Q: What does r²SCAN give for Ti2ScN3 [P-3m1]?
A: The mass density is 5.05 g/cm³, the formation energy ΔE_cp relative to the most competing phases is 0 meV per atom, the cohesive energy is 6.65 eV per atom and the density of states at the Fermi level is 0.32 per eV per atom.

Task: estimate the r²SCAN result for Cs2AgGeCl5 [C2/m].
Answer: mass density 3.61 g/cm³, formation energy ΔE_cp relative to the most competing phases 22 meV per atom and cohesive energy 3.11 eV per atom